With ωB97X-D3(BJ), we obtain for gaseous Rh(CH2CHCH2)(CO)2 a permanent dipole moment of 2.03 D.

With PBE0-D3(BJ), we obtain for gaseous SnMe3(NCO) a permanent dipole moment of 4.55 D, an energy of the highest occupied molecular orbital of -7.69 eV, a calculated H-L gap of 7.08 eV, a ZPE of 318.3 kJ mol⁻¹, a standard molar entropy at 298 K of 456 J/(mol K) and a harmonic frequency of the strongest IR band of 2342 cm-1.

Calculations on gaseous SiH3(SMe) with PBE0-D3(BJ) yield a permanent dipole moment of 1.43 D, an energy of the highest occupied molecular orbital of -6.96 eV, a calculated H-L gap of 6.67 eV, a ZPE of 167.4 kJ mol⁻¹, a standard molar entropy at 298 K of 311 J/(mol K) and a harmonic frequency of the strongest IR band of 909 cm-1.

With scalar-relativistic r²SCAN, we obtain for an isolated system of one neutral neon atom and one neutral aluminum atom (lowest state identified, negative values mean the aluminum end is negative) (remark: the basis may hold a barely bound electron too tightly) a μ(R = 0.125 Å) of -0.88 D.

With ωB97M-V without VV10//ωB97X-D3(BJ), we obtain for gaseous InF(OH)2 (name: fluorodihydroxoindium) a total dipole moment of 0.11 D.

Calculations on gaseous Hf(OSi(OH)(OSiH3)2)(CH3)2Cp with ωB97X-D3(BJ) yield a permanent dipole moment of 1.32 D.

Calculations on gaseous Ru(C2H5)Cp(CO) with ωB97X-D3(BJ) yield a permanent dipole moment of 2.50 D.

With ωB97M-V without VV10//ωB97X-D3(BJ), we obtain for gaseous RuCpEt(CO)2 (name: dicarbonyl(cyclopentadienyl)(ethyl)ruthenium) a total dipole moment of 2.98 D.

Calculations on gaseous Mo(CO)5 with ωB97X-D3(BJ) yield a permanent dipole moment of 2.78 D.

Calculations on an isolated system of one neutral nitrogen atom and one neutral manganese atom (lowest state identified, negative values mean the manganese end is negative) with scalar-relativistic r²SCAN yield a μ(R = 0.4 Å) of -2.50 D, a μ(R = 0.45 Å) of -3.06 D, a μ(R = 0.5 Å) of -1.60 D, a μ(R = 0.6 Å) of -3.18 D, a μ(R = 0.7 Å) of -3.04 D and a μ(R = 0.8 Å) of -2.83 D.

Calculations on gaseous Zn(SiH3)Cl with ωB97X-D3(BJ) yield a permanent dipole moment of 2.04 D.

Calculations on gaseous Rh(CH3C(O)CHC(CH2)O)(C2H4)2 with ωB97X-D3(BJ) yield a permanent dipole moment of 1.66 D.

With rev-vdW-DF2, we obtain for gaseous Nb4F20 (from the crystal with space group C2/m, 1 formula unit per primitive cell) a total dipole moment of 0.00 D and a mean bond length ⟨d(Nb–F)⟩ of 1.934 angstrom.

With ωB97M-V without VV10//ωB97X-D3(BJ), we obtain for gaseous Pt(cod) (name: (1,5-cyclooctadiene)platinum) a total dipole moment of 0.36 D.

With ωB97M-V without VV10//ωB97X-D3(BJ), we obtain for gaseous AlH2(OSiMe3) (name: dihydrido(trimethylsiloxo)aluminium) a total dipole moment of 0.56 D.

Calculations on an isolated system of one neutral cadmium atom and one neutral rhenium atom (lowest state identified, negative values mean the rhenium end is negative) with scalar-relativistic r²SCAN yield a μ(R = 2.6 Å) of -1.05 D and a μ(R = 2.8 Å) of -0.96 D.